First-principles data

## reaction Ru(cod)(CO)3* + O* → Ru(cod)(CO)2* + CO2* on Ru(0001) precovered with 7.5 O per nm², 1.59 nm² cell, cod: 1,5-cyclooctadiene
r2SCAN+rVV10//rev-vdW-DF2 results
remark: the same calculation in rev-vdW-DF2 missed its lab check on clean surfaces' barriers; a ligand is bound by another atom than usual; the barrier may be too low, as DFT didn't follow the whole path; DFT didn't follow the whole path
activation barrier from reactants adsorbed at infinite separation: 1.94 eV

## the reaction C6H6* + O* → cyclo[CCHCHCHCHCH]* + OH* on Ir(100)
rev-vdW-DF2 results
remark: this method missed its lab check
activation barrier from reactants adsorbed at infinite separation: 1.10 eV

## reaction Hf(NH)I3* + H* → Hf(NH)I2* + HI* on the Hf/N-terminated HfN(100) surface
RPBE//rev-vdW-DF2 results
remark: freeing the products takes more than this barrier; a reactant or product has no intact minimum
activation barrier from reactants adsorbed at infinite separation: 2.97 eV

## Si3H8_ads + Br_ads → SiH3SiH2SiH2_ads + HBr_ads on mixed Mo/Si-terminated tetragonal MoSi2(110)
optB88-vdW//rev-vdW-DF2 results
remark: the same calculation in rev-vdW-DF2 missed its lab check; an adsorbate has partly split; the top lies below the separated reactants or products
activation barrier from reactants adsorbed at infinite separation: 1.18 eV

## Pt(CH3)F5* + H* -> PtF5* + CH4* on Pt (111)
r2SCAN+rVV10//rev-vdW-DF2 results
remark: the same calculation in rev-vdW-DF2 missed its lab check; the saddle is only one stage's, and another may be higher; DFT didn't follow the whole path
activation barrier from reactants adsorbed at infinite separation: 1.95 eV

## step H2O* + I* → HI* + OH* on Ni2Al3(10-11) with Al termination
rev-vdW-DF2 results
remark: this method missed its lab check; a lower minimum lies just before the saddle
activation barrier from reactants adsorbed at infinite separation: 0.80 eV

## H2O* + I* -> HI* + OH* on Al/Cu-terminated η2 CuAl (001) (lattice parameters b < c < a)
RPBE//rev-vdW-DF2 results
remark: a lower minimum lies just before the saddle
activation barrier from reactants adsorbed at infinite separation: 0.97 eV

## reaction Mo(CH2CHCH2)Cp(CO)2* + O* → Mo(CH2CHCH2)(CO)2* + cyclo[CH(O)CHCHCHCH]* on Mo(321) precovered with 10.8 O per nm², 1.67 nm² of surface per periodic cell
optB88-vdW//rev-vdW-DF2 results
remark: the same calculation in rev-vdW-DF2 missed its lab check on clean surfaces' barriers; an adsorbed state may be short-lived; it may split as it lands; the barrier may be far too high, as the path may not begin at the reactant's lowest pose; only an estimate, as no saddle converged
activation barrier from reactants adsorbed at infinite separation: 3.34 eV

## reaction Rh(C2H4)2(acac)* + O* → Rh(CH3C(O)CHC(CH2)O)(C2H4)2* + OH* on Rh(100), acac: acetylacetonate
RPBE//rev-vdW-DF2 results
activation barrier from reactants adsorbed at infinite separation: 1.05 eV

## elementary reaction ZrI4(ads) + AlI2(ads) → AlI3(ads) + ZrI3(ads) on the Al-terminated (110) surface of ZrAl3 (D0_23)
RPBE//rev-vdW-DF2 results
remark: only an estimate, as no saddle converged; further bonds break past the saddle
activation barrier from reactants adsorbed at infinite separation: 0.65 eV

## the reaction Ti(CH3)Cl3* + H* → Ti(CH3)Cl2* + HCl* on Al-terminated Al3Ti(110) precovered with 17.1 H per nm², 1.4 nm² cell
optB88-vdW//rev-vdW-DF2 results
remark: the same calculation in rev-vdW-DF2 missed its lab check on clean surfaces' barriers; the barrier may be too high, as the path starts above the reactants' lowest state; the surface itself rearranges; the layer rearranges into a higher form than its reference, and a lower one may exist; the search may have missed a lower arrangement of the layer; a lower path, on which other bonds change too, may exist
activation barrier from reactants adsorbed at infinite separation: 2.36 eV

## reaction Ru(acac)2(CO)2* + H* → Ru(acac)(CO)2* + Hacac* on Al/Ru-terminated RuAl(110), Hacac: acetylacetone (enol), acac: acetylacetonate
rev-vdW-DF2 results
remark: this method missed its lab check; the saddle is only one stage's, and another may be higher; DFT didn't follow the whole path
activation barrier from reactants adsorbed at infinite separation: 2.20 eV